r²SCAN run on α-quartz SiO₂, complex formed by an oxygen interstitial and arsenic incorporated on the silicon sublattice, charge +1, C1 symmetry, atom: the defect's O, with 1 O and 1 As as neighbours finished: O-O-As angle = 97 °